Calculated properties

At the derived from HSE06+D3, and from the study of self-trapping (r2SCAN+rVV10, with the carrier's self-interaction removed), with any spin-orbit correction level, L-SbOF shows a calculated band gap, with any spin-orbit shift, less the depth of the self-trapped hole's level of 2.92 eV.

At the r²SCAN level, Dy3 Ga9 Rh2 [Immm] shows a shear modulus of 68 GPa and a Young's modulus of 170 GPa.

According to r²SCAN, spinel Mg₂SiO₄ (310) has a surface energy of 1.81 J/m2.

According to r2SCAN+rVV10, Al1 Na1 Te3 [P2₁/c] has an energy of formation of -0.59 eV/atom.